{"compound": "GdAsO4", "space_group": "I41/amd", "method": "DFT (PBEsol)", "formation energy [eV per atom]": -2.42}
{"compound": "NiO2", "system": "ultrathin sheet, parallel-stacked bilayer with O directly above non-interfacial O", "method": "DFT (LDA)", "ionization energy [eV]": 8.14}